First-principles data

Task: estimate the PET-OMat-S (machine-learned potential) result for IrCu2Al3 [Fmm2, No. 42].
Answer: softest optical mode frequency at q = 0 (negative if unstable) 72.91 cm^-1

Q: What does DFT-PBEsol give for MgZn2Te3 [Cm] (+1% uniaxial strain along [100])?
A: The softest optical mode frequency at q = 0 (negative if unstable) is 37.05 cm^-1.

Q: What does PBE+D3 give for a 2D form of GaSe?
A: The softest optical mode frequency at q = 0 (negative if unstable) is 60.95 cm^-1.

Task: estimate the MEAM (force field) result for Fe7Co [P-6m2, No. 187].
Answer: softest optical mode frequency at q = 0 (negative if unstable) 46.36 cm^-1

Task: estimate the PW91 result for Mg2CdZnO4 [P4/mmm] (-1.5% biaxial strain in the (100) plane, other dimensions held).
Answer: softest optical mode frequency at q = 0 (negative if unstable) 120.0 cm^-1

Q: What does DFT-PBE give for Ge3Si [P3m1, No. 156] (uniaxially strained by -1% along [0001])?
A: The softest optical mode frequency at q = 0 (negative if unstable) is 58.56 cm^-1.

Task: estimate the SevenNet-0 (machine-learned potential) result for Ti4V2CN [P-3m1].
Answer: softest optical mode frequency at q = 0 (negative if unstable) 46.43 cm^-1

Task: estimate the GFN1-xTB (tight binding) result for SiGe [Pmma, No. 51] (external pressure of 6 GPa).
Answer: softest optical mode frequency at q = 0 (negative if unstable) 23.04 cm^-1

Q: What does PBE+D3(BJ) give for MoSi2-type Au2Al [I4/mmm] (-3% uniaxial strain along [001])?
A: The softest optical mode frequency at q = 0 (negative if unstable) is 100.1 cm^-1.

Task: estimate the PET-OMat-S (machine-learned potential) result for CdHgSnSe4 [I-4].
Answer: softest optical mode frequency at q = 0 (negative if unstable) 39.93 cm^-1

Q: What does PET-OMAD-S (machine-learned potential) give for GeSbCl [P3m1, No. 156] (remark: doubtful: it relaxed to a cell whose proportions differ from the given one's by over 8%)?
A: The softest optical mode frequency at q = 0 (negative if unstable) is 63.49 cm^-1.

Task: estimate the DFT-r2SCAN result for half-Heusler HfPtSn.
Answer: softest optical mode frequency at q = 0 (negative if unstable) 152.7 cm^-1

Q: What does AM05 give for a 2D form of PbS?
A: The softest optical mode frequency at q = 0 (negative if unstable) is 39.86 cm^-1.

Task: estimate the DFT-PBEsol result for Li2MgIn [Fm-3m, No. 225].
Answer: softest optical mode frequency at q = 0 (negative if unstable) 153.0 cm^-1

Q: What does DFT-PBE give for KNaLi2Se2 [P4mm, No. 99] (+2% biaxial (001) strain at constant perpendicular cell length)?
A: The softest optical mode frequency at q = 0 (negative if unstable) is 66.00 cm^-1, the ⟨ε_∞⟩ is 4.306, the direction-averaged n(0) is 2.075 and the optical anisotropy Δn (n_e − n_o) is -0.039.

Task: estimate the rVV10 result for Sr2Bi2Te5 [P-3m1, No. 164].
Answer: softest optical mode frequency at q = 0 (negative if unstable) -33.05 cm^-1